Al(CH3CH(CH2)CH3)3 adsorbed on Al-terminated θ-CuAl2(001) precovered with 1.6 acac per nm², 1.83 nm² cell, acac: acetylacetonate by rev-vdW-DF2 (remark: this method missed its lab check on clean surfaces) → adsorption energy (negative if bound) -0.94 eV
BuSH adsorbed on amorphous SiO2 with 4.1 F per nm², intact molecule, surface coverage 0.69 nm^-2 by ωB97M-V//r2SCAN+rVV10 (remark: not checked against measurements; one small patch, and a learned potential made the glass; the surface is metastable, as it has a lower form) → adsorption energy (negative if bound) -0.72 eV
acetic acid adsorbed on bare NiAl(110), coverage 1.08 per nm², intact by vdW-DF2 (remark: the same calculation in r2SCAN+rVV10 missed its lab check; at best metastable, as a reacted form is lower in r2SCAN+rVV10) → adsorption energy (negative if bound) -0.59 eV
Ta(NtBu)(NEt2)3 adsorbed on Si(100)-(2×1), with one Cl on each dimer atom, intact molecule, surface coverage 0.42 nm^-2 by RPBE-D3//r2SCAN+rVV10 (remark: not checked against measurements; the gap nearly closes, so it's sensitive to the cell and method) → adsorption energy (negative if bound) -0.66 eV
AlH2Cl on Al-terminated γ-TiAl(110) by r2SCAN+rVV10//rev-vdW-DF2 (remark: the same calculation in rev-vdW-DF2 missed its lab check; a bond is so stretched that an adsorbate may be little more than its pieces; the slab's lower magnetic state isn't used) → adsorption energy (negative if bound) -2.36 eV, formation energy (against Al(s), HCl(g) and H2(g)) -2.46 eV
PCl3 adsorption complex on Si0.5Ge0.5(100)-(2x1) at an hydrogen coverage of one atom per dimer atom, intact molecule, surface coverage 0.82 nm^-2 by HSE06-D3//r2SCAN+rVV10 (remark: not checked against measurements; one random arrangement of the alloy) → adsorption energy (negative if bound) -0.50 eV
CH3C(O)CHCCH2 on Mo(321) by optB88-vdW//rev-vdW-DF2 (remark: the same calculation in rev-vdW-DF2 missed its lab check) → adsorption energy (negative if bound) -4.47 eV, formation energy (against CH4(g), H2O(g) and H2(g)) 2.67 eV
Co(tmeda)Cl2 adsorbed on Co/Si-terminated CoSi(100) precovered with 16.6 Si per nm², 1.56 nm² cell, tmeda: tetramethylethylenediamine by r2SCAN+rVV10//rev-vdW-DF2 (remark: the same calculation in rev-vdW-DF2 missed its lab check on clean surfaces; the surface itself rearranges; the layer rearranges into a lower form than its reference; an adsorbed state may be short-lived; the slab's lower magnetic state isn't used) → adsorption energy (negative if bound) -2.17 eV
BuNH2 adsorbed on TiN(111), with a full layer of O in the places of the next N, coverage 1.08 per nm², intact by vdW-DF2 (remark: not checked against measurements; an idealized termination; a bond of the surface opens) → adsorption energy (negative if bound) -1.58 eV
atomic O adsorbed on amorphous HfO2 with 6.7 F per nm², surface coverage 0.84 /nm² by rev-vdW-DF2//r2SCAN+rVV10 (remark: not checked against measurements; one small patch, and a learned potential made the glass; the surface is metastable, as it has a lower form; a bond of the surface opens) → adsorption energy (negative if bound) -2.70 eV, adsorption energy (against half a free O2 molecule) 0.38 eV
Ti(CH3)2Cp2 adsorbed on Si-terminated C54-TiSi2(111) precovered with 17.6 Ti per nm², surface cell area 1.82 nm² by r2SCAN+rVV10//rev-vdW-DF2 (remark: the same calculation in rev-vdW-DF2 missed its lab check on clean surfaces; the program warned about an electronic state; it may split as it lands) → adsorption energy (negative if bound) -3.06 eV
1,2,4-triazole adsorbed on bare Co(0001), coverage 1.19 per nm², intact by vdW-DF2 (remark: the same calculation in r2SCAN+rVV10 missed its lab check) → adsorption energy (negative if bound) -0.75 eV
N2H4 adsorbed on the hydroxylated anatase TiO2 (001) surface (4.7 terminal OH nm⁻²), intact molecule, surface coverage 0.78 nm^-2 by RPBE-D3//r2SCAN+rVV10 (remark: not checked against measurements; the real surface's reconstruction is left out) → adsorption energy (negative if bound) -0.90 eV
SiCl2 bound to the silicon-terminated (10-11) face of hexagonal-phase MoSi2 by RPBE//rev-vdW-DF2 (remark: the same calculation in rev-vdW-DF2 missed its lab check; some starts fell apart, so it may be short-lived) → adsorption energy (negative if bound) -1.62 eV, formation energy (against HCl(g), SiH4(g) and H2(g)) -1.70 eV
Ti(OtBu)4 adsorbed on hydroxylated α-Al2O3(0001), with 15.3 bridging OH per nm², intact molecule, surface coverage 0.73 nm^-2 by RPBE-D3//r2SCAN+rVV10 (remark: not checked against measurements) → adsorption energy (negative if bound) -1.19 eV
atomic F adsorbed on W(110), with half a layer of O in threefold hollows (2×1), surface coverage 0.88 /nm² by RPBE (remark: not checked against measurements) → adsorption energy (negative if bound) -4.39 eV, adsorption energy (against half a free F2 molecule) -3.41 eV
acetic acid adsorbed on fluorinated wurtzite ZnO(10-10), with 11.9 F per nm², intact molecule, surface coverage 0.75 nm^-2 by RPBE-D3//r2SCAN+rVV10 (remark: not checked against measurements; the surface is metastable, as it has a lower form) → adsorption energy (negative if bound) -0.85 eV
MoO2Cl2 adsorbed on a freestanding MoS2 monolayer with one S vacancy per 16 top-layer S sites, intact molecule, surface coverage 0.72 nm^-2 by ωB97M-V//r2SCAN+rVV10 (remark: not checked against measurements; at best metastable, as a reacted form is lower in r2SCAN+rVV10) → adsorption energy (negative if bound) -0.57 eV
BuPO3H2 adsorbed on hydroxylated monoclinic ZrO2(-111), with 4.5 bridging OH per nm², intact molecule, surface coverage 0.75 nm^-2 by ωB97M-V//r2SCAN+rVV10 (remark: not checked against measurements; at best metastable, as a reacted form is lower in r2SCAN+rVV10) → adsorption energy (negative if bound) -2.23 eV
SiMe3Cl adsorbed on bare rutile SnO2(110), intact molecule, surface coverage 0.78 nm^-2 by RPBE-D3//r2SCAN+rVV10 (remark: not checked against measurements; depends on the slab's thickness; at best metastable, as a reacted form is lower in r2SCAN+rVV10) → adsorption energy (negative if bound) -0.92 eV
N2O coadsorbed with EtCp on Ru(0001) (EtCp preadsorbed at 1.9 nm⁻²), surface cell area 1.59 nm² by r2SCAN+rVV10//rev-vdW-DF2 (remark: the same calculation in rev-vdW-DF2 missed its lab check on clean surfaces) → adsorption energy (negative if bound) -1.86 eV
CH2CCHCCH* on Si-terminated PtSi(011) (setting with b < a < c) by rev-vdW-DF2 (remark: this method missed its lab check) → adsorption energy (negative if bound) -3.32 eV, formation energy (against CH4(g) and H2(g)) 6.05 eV
Al-terminated RuAl(100) with an adsorbed I atom by rev-vdW-DF2 (remark: this method missed its lab check) → adsorption energy (negative if bound) -3.11 eV, formation energy (against HI(g) and H2(g)) -1.99 eV
HfI4 adsorbed on Ir(111), with a quarter layer of O in fcc hollows (2×2), coverage 0.98 per nm², intact by rev-vdW-DF2 (remark: not checked against measurements; partly dissociated, with a bond stretched by over 18%; at best metastable, as a reacted form is lower in r2SCAN+rVV10; a bond of the surface opens) → adsorption energy (negative if bound) -4.02 eV
Hf(NEtMe)4 adsorbed on bare Ge(100), with buckled dimers (p(2×2)), coverage 0.39 per nm², intact by HSE06-D3//r2SCAN+rVV10 (remark: the same calculation in r2SCAN+rVV10 missed its lab check) → adsorption energy (negative if bound) -2.80 eV
OH adsorbed on amorphous Si2N2O with 1.7 NH2, 3.4 OH and 3.4 NH per nm², intact molecule, surface coverage 0.85 nm^-2 by HSE06-D3//r2SCAN+rVV10 (remark: not checked against measurements; one small patch, and a learned potential made the glass; the surface is metastable, as it has a lower form; a bond of the surface opens) → adsorption energy (negative if bound) -2.21 eV
NH3 adsorbed on GaN(0001) with 3/4 ML F (three F per four top Ga atoms), intact molecule, surface coverage 0.95 nm^-2 by rev-vdW-DF2//r2SCAN+rVV10 (remark: not checked against measurements; the slab has an unscreened polarization field; a bond of the surface opens) → adsorption energy (negative if bound) -2.34 eV
EtOH adsorbed on hydroxylated bixbyite Y2O3(111), with 3.1 bridging OH per nm², coverage 0.52 per nm², intact by r2SCAN+rVV10 (remark: not checked against measurements; at best metastable, as a reacted form is lower in r2SCAN+rVV10; a bond of the surface opens) → adsorption energy (negative if bound) -1.21 eV
WF6 adsorbate on non-crystalline InGaZnO4 with an areal density of 6.9 OH groups per nm², intact molecule, surface coverage 0.86 nm^-2 by rev-vdW-DF2//r2SCAN+rVV10 (remark: not checked against measurements; one small patch, and a learned potential made the glass; the surface is metastable, as it has a lower form; a bond of the surface opens) → adsorption energy (negative if bound) -1.66 eV
C6H6 bound to the Si-terminated (210) face of TiSi (unit cell with b < c < a) by optB88-vdW//rev-vdW-DF2 (remark: the same calculation in rev-vdW-DF2 missed its lab check) → adsorption energy (negative if bound) -0.73 eV, formation energy (against CH4(g) and H2(g)) 5.55 eV
pyridine adsorbed on bare CoSi2(111), ending in a Si-Co-Si trilayer, coverage 0.91 per nm², intact by r2SCAN+rVV10 (remark: not checked against measurements) → adsorption energy (negative if bound) -1.43 eV
HCl adsorbed on Rh(111) precovered with 7.9 CO per nm², 1.01 nm² cell by RPBE//rev-vdW-DF2 (remark: the same calculation in rev-vdW-DF2 missed its lab check on clean surfaces) → adsorption energy (negative if bound) 0.53 eV, change in adsorption energy from the clean surface (positive if weaker) 0.37 eV